Simulation summary

Crystal  Functional  Interface energy per unit area [J m⁻²]
HfRu on CdTe(001)  r2SCAN  1.03
α-FeSi2/diamond(100) interface  r2SCAN  1.75
WIr3/AlAs(001) interface  r2SCAN  0.90
YH2/InGaAs2(110) interface  r2SCAN  0.16
Ta2AlC/c-BN(110) interface  r2SCAN  2.68
ScGa3/GaN(0001) interface  r2SCAN  0.24
Pt5Ga3 on InAlAs2(001)  r2SCAN  0.49
Ni3B/diamond(100) interface  r2SCAN  4.15